Task: estimate the PBEsol result for Al4GaN3As2 (P1).
Answer: energy of formation -0.69 eV per atom

Task: estimate the LDA result for the MoPd2(100) surface (Cmcm) (4.1 Å thick).
Answer: computed band gap 0.00 eV

Q: What does HSE06 give for the VWAsP(100) surface (Pmn21) (9.8 Å thick)?
A: The computed band gap is 0.00 eV.

Task: estimate the r²SCAN+SOC result for Ti4V2PdAu (Pm) (remark: doubtful: it includes the strain energy of another functional's geometry).
Answer: energy of mixing from Ti2VAu and Ti2VPd in the Ama2 structure -0.505 meV/atom

Q: What does HSE06 give for the Ir2Pt(0001) surface (P-3m1) (13.4 Å thick)?
A: The work function is 5.72 eV.

Task: estimate the r²SCAN+SOC result for the MgTl2SiTe4(100) surface (I-42m) (12.5 Å thick).
Answer: ionization potential 5.59 eV

Q: What does HSE06 give for substitutional oxygen on the carbon site (next to 4 Hf and 2 Zr) in ordered Hf0.4Zr0.6C (C2/m) (1 out of 15)?
A: The density of states within about 0.4 eV of the Fermi level is 0.114 states/eV per atom.

Task: estimate the PET-OMAD-S (machine-learned potential) result for Nb2VRu6Zn3 (Immm).
Answer: bulk modulus 226 GPa

Q: What does vdW-DF give for a neutral platinum vacancy defect (site 2 of 4) in Hf2TaPt9 (P4/mmm) (24-atom supercell, elemental reference states) (remark: doubtful: it includes the strain energy of another functional's geometry)?
A: The defect formation energy is 1.37 eV.

Task: estimate the PBEsol+DMFT result for the PdNiF6(11-20) surface (R-3) (9.8 Å thick).
Answer: largest lasting moment of a d shell in the paramagnet 1.932 μB and largest instantaneous moment of a d shell 1.952 μB

Task: estimate the rVV10 result for a 2D form of Hf2SnSe6 (P-31m) (3 monolayers).
Answer: cleavage energy 0.38 J/m²

Q: What does optB88-vdW give for a neutral N-on-S antisite in Sc2NS (P63/mmc) (32-atom cell)?
A: The density of states within about 0.4 eV of the Fermi level is 0.354 states/eV per atom.

Q: What does r2SCAN give for substitutional strontium on the yttrium site in YFePd6 (P4/mmm) (1 out of 4)?
A: The lattice constant a is 4.015 Å, the lattice constant c is 7.926 Å, the mean distance from the doped site to its 12 nearest neighbours is 2.950 Å and the change in volume per atom is 1.066 %.

Task: estimate the r2SCAN result for substitutional nickel on the copper site in Cu2CrGaO4 (C2/m) (1 out of 8).
Answer: computed gap between filled and empty levels 0.175 eV

Task: estimate the r²SCAN+D4 result for the orthorhombic sodium tetrafluoroborate(100) surface (6.8 Å thick).
Answer: computed smallest direct gap 9.037 eV

Task: estimate the HISS result for CrV2MoN4 (P3m1).
Answer: computed band gap 0.00 eV

Q: What does HSE12 give for the Ti2Fe(110) surface (I4/mmm) (12.5 Å thick)?
A: The computed band gap is 0.00 eV.

Q: What does PBEsol give for a neutral magnesium vacancy defect in MgSc2HfN4 (P2/m) (32-atom supercell, elemental reference states)?
A: The defect formation energy is 5.94 eV.

Q: What does PBEsol give for substitutional zinc on the gold site in Nb3Au2 (I4/mmm) (1 out of 10)?
A: The density of states within about 0.4 eV of the Fermi level is 0.620 states/eV per atom.

Q: What does HSE06 give for a thin film exposing the (100) face of Rb2NiH4 (slab thickness of about 9 Å, indexed in the ordered cell, H atoms nearest the surface replaced with F)?
A: The computed smallest direct gap is 3.511 eV.

Q: What does HSE06 give for Heusler HoAu2In?
A: The net moment is 0.83 μB per atom.

Task: estimate the GAM result for AgNCO (P21/m).
Answer: mean electron mass 1.46 electron masses

Task: estimate the r2SCAN result for In substituting for Zn (next to 8 Ca) in Ca6AuZn5 (C2/m) (1 in 15).
Answer: substitution energy -0.70 eV

Q: What does HSE06 give for the LaRuSi2(010) surface (P21/m) (4.1 Å thick) (remark: doubtful: it includes the strain energy of another functional's geometry)?
A: The surface energy is 1.41 J/m².

Task: estimate the r2SCAN result for RhIn2 (Fm-3m).
Answer: density of states within about 0.2 eV of the Fermi level 0.492 states/eV per atom and mean Fermi velocity 8.927 10⁵ m/s

Q: What does r2SCAN give for substitutional gold on the cadmium site in orthorhombic perovskite cadmium metastannate (1 out of 8)?
A: The substitution energy is 4.06 eV.

Q: What does PBEsol give for manganese at a substitutional site in 2H-germanium (1 out of 48) (remark: doubtful: the k-mesh, or the interpolation on it, may be too coarse)?
A: The net spin moment of the cell is 3.009 μB and the largest spin moment on one atom is 3.097 μB.

Q: What does optB86b-vdW give for substitutional germanium on the aluminum site in NbWAlC (P-3m1) (1 out of 8)?
A: The density of states within about 0.4 eV of the Fermi level is 0.451 states/eV per atom.

Q: What does SOGGA give for Sc5Te3 (P63/mcm)?
A: The energy of formation is -0.94 eV per atom.

Q: What does HSE06 give for the Sc3Mn2PdGe3(010) surface (Amm2) (5.6 Å thick) (remark: not the ground state)?
A: The density of states within about 0.2 eV of the Fermi level is 0.434 states/eV per atom, the spin polarisation near the Fermi level is 49.74 % and the largest spin moment on one atom is 4.157 μB.

Q: What does r2SCAN give for substitutional silicon on the nitrogen site in In6NP5 (P3m1) (1 out of 4) (remark: doubtful: the moment doesn't fit the electron count, so bands are partly filled on this k-mesh)?
A: The net spin moment of the cell is 1.202 μB and the largest spin moment on one atom is 0.290 μB.

Task: estimate the rev-vdW-DF2 result for the (101) surface of Sc4Zn (I4/mmm) (9.6 Å film).
Answer: work function 3.17 eV